DFT results

We ran r2SCAN on monoclinic CoCu(100) [C2/m, no. 12] (12.1 Å film) (remark: doubtful: it includes the strain energy of another functional's geometry) and found that its surface energy is 1.84 J/m2.
When L12 Fe₃Pt(111) (8.5 Å film) is calculated with MACE-MPA-0 (machine-learned potential), the surface energy is 1.79 J/m2.
We ran PBEsol on the (11-20) surface of InAlN2 [P3m1] (8.3 Å film) and found that its surface energy is 1.53 J/m2.
We ran PBEsol on rock-salt LiCl(110) [Fm3̄m, no. 225] (3.6 Å film) and found that its surface energy is 0.28 J/m2.
We ran LDA on the (001) surface of PdSe2 [Pa-3] (12.5 Å film) (remark: doubtful: it includes the strain energy of another functional's geometry) and found that its surface energy is 0.51 J/m2.
We ran PET-OMat-S (machine-learned potential) on rhombohedral ordered AlP₀.₅As₀.₅(112̄0) [R3m, no. 160] (3.9 Å film) and found that its surface energy is 0.62 J/m2.
When the (001) surface of FeB-type TiSi [Pnma] (5.0 Å film) is calculated with SevenNet-l3i5 (machine-learned potential), the surface energy is 2.22 J/m2.
We ran PW91 on m-HfO₂(001) (13.1 Å film) (remark: doubtful: it includes the strain energy of another functional's geometry) and found that its surface energy is 1.48 J/m2.
When the (010) surface of InGaAlAs3 [Imm2] (10.4 Å film) is calculated with RPBE (remark: doubtful: it includes the strain energy of another functional's geometry), the surface energy is 0.46 J/m2.
We ran PBE on orthorhombic Ta₂NbC₃(010) [Immm, no. 71] (4.5 Å film) and found that its surface energy is 1.66 J/m2.
When body-centered cubic Sr(110) (16.5 Å film) is calculated with LDA (remark: doubtful: it includes the strain energy of another functional's geometry), the surface energy is 0.42 J/m2.
We ran WC on tetragonal HfSiS(100) [P4/nmm, no. 129] (3.5 Å film) (remark: doubtful: it includes the strain energy of another functional's geometry) and found that its surface energy is 1.28 J/m2.
We ran WC on the (11-20) surface of Pb3GeSn2 [P3m1] (7.1 Å film) (remark: doubtful: it includes the strain energy of another functional's geometry) and found that its surface energy is 0.35 J/m2.
When rock-salt PbSe(001) (6.2 Å film) is calculated with PET-OMAD-S (machine-learned potential), the surface energy is 0.17 J/m2.
When the (110) surface of SnGeO4 [I41md] (4.7 Å film) is calculated with rigid-ion Morse (force field), the surface energy is 1.96 J/m2.
We ran PBE on trigonal K₂PdC₂(112̄0) [P3̄m1, no. 164] (10.4 Å film) and found that its surface energy is 0.32 J/m2.
We ran r2SCAN on orthorhombic HgGeSe₂(100) [Pmn2₁, no. 31] (7.8 Å film) (remark: doubtful: it includes the strain energy of another functional's geometry) and found that its surface energy is 0.29 J/m2.
When D019 Ti₃In(0001) [P6₃/mmc, no. 194] (9.5 Å film) is calculated with PET-OMAD-S (machine-learned potential), the surface energy is 1.70 J/m2.
We ran PBE on the (100) surface of InGa4As5 [Imm2] (6.2 Å film) and found that its surface energy is 0.57 J/m2.
When rhombohedral MgAl₇(112̄0) [R3̄m, no. 166] (7.2 Å film) is calculated with PET-MAD-S 1.6 (machine-learned potential), the surface energy is 0.98 J/m2.
We ran PBE on hexagonal LaPd₂Zn(101̄0) [P6₃/mmc, no. 194] (7.6 Å film) (remark: doubtful: it includes the strain energy of another functional's geometry) and found that its surface energy is 1.36 J/m2.
We ran PBE on hexagonal HfTaN₂(112̄0) [P6̄m2, no. 187] (4.6 Å film) and found that its surface energy is 2.31 J/m2.
We ran LDA on cubic Pd(001) [Fm3̄m, no. 225] (9.8 Å film) (remark: doubtful: it includes the strain energy of another functional's geometry) and found that its surface energy is 2.18 J/m2. Experimentally, Pd (fcc, Fm-3m) has a mean surface energy of 2.1 J/m².
We ran PET-OMat-S (machine-learned potential) on orthorhombic PdAuSn₈(010) [C222, no. 21] (5.8 Å film) and found that its surface energy is 0.28 J/m2.